orthorhombic Li2Pt5Zn5 (Cmm2, #35), -1.5% biaxial strain in the (001) plane by GGA-PBEsol → longest Pt bond length in the first coordination shell 3.088 Å, (001) out-of-plane strain 1.108 %
orthorhombic Fe2PtNi (Pmmm, #47), +4.5% biaxial strain in the (010) plane by GGA-PBEsol → longest Pt bond length in the first coordination shell 2.727 Å, (010) out-of-plane strain -5.213 %
orthorhombic Ir2PtCuAl8 (C222, #21), -1.2% uniaxial strain along [001] by GGA-PBEsol → longest Pt bond length in the first coordination shell 2.625 Å, strain averaged over the two transverse directions 0.402 %
monoclinic LuZrPtAu3 (Cm, #8), at 16 GPa by GGA-PBE → longest Pt bond length in the first coordination shell 2.954 Å, relative change in volume ΔV/V0 -9.091 %
monoclinic ZrTi6PtSi8 (Pm, #6), at 2.5 GPa by r²SCAN → longest Pt bond length in the first coordination shell 2.852 Å, relative change in volume ΔV/V0 -1.688 %
orthorhombic PtCuAl4 (Cmmm, #65) by r²SCAN → longest Pt bond length in the first coordination shell 2.855 Å
monoclinic Pt2Pd2GeSi3 (Pm, #6), -2% biaxial strain in the (001) plane by GGA-PBEsol → longest Pt bond length in the first coordination shell 2.920 Å, (001) out-of-plane strain 2.115 %
orthorhombic MgHfFe2Pt2 (Imm2, #44), -1% biaxial strain in the (001) plane by GGA-PBE → longest Pt bond length in the first coordination shell 3.134 Å, (001) out-of-plane strain 0.999 %
monoclinic Ir2PtPdSi4 (Pm, #6), +0.8% biaxial strain in the (001) plane by r²SCAN → longest Pt bond length in the first coordination shell 2.990 Å, (001) out-of-plane strain -0.675 %
FePtPdNi (Pmmm), +2.4% biaxial strain in the (010) plane by GGA-PBE → longest Pt bond length in the first coordination shell 2.730 Å, (010) out-of-plane strain -2.757 %
orthorhombic Fe3Pt4Ni5 (Pmmm, #47), +2.4% uniaxial strain along [001] by GGA-PBEsol → longest Pt bond length in the first coordination shell 2.709 Å, strain averaged over the two transverse directions -0.829 %
orthorhombic FePtNi6 (Pmm2, #25), -0.5% biaxial strain in the (001) plane by GGA-PBE → longest Pt bond length in the first coordination shell 2.570 Å, (001) out-of-plane strain 0.477 %
Pt2AgZn (Pmmm), -1% biaxial strain in the (100) plane by GGA-PBEsol → longest Pt bond length in the first coordination shell 2.999 Å, (100) out-of-plane strain 1.018 %
orthorhombic PtSi (Pnma), +3% biaxial strain in the (100) plane by GGA-PBEsol → longest Pt bond length in the first coordination shell 3.002 Å, (100) out-of-plane strain -2.457 %
luberoite (Pt5Se4), -4.5% biaxial strain in the (001) plane by r²SCAN → longest Pt bond length in the first coordination shell 2.688 Å, (001) out-of-plane strain 4.660 %
monoclinic PtNiGeSi (Pm, #6), +2.4% biaxial strain in the (001) plane by GGA-PBE → longest Pt bond length in the first coordination shell 3.036 Å, (001) out-of-plane strain -2.597 %